First-principles data

With HSE06, we obtain for BaSn₃S₄ (P2₁/m) a theoretical min. direct gap of 1.52 eV.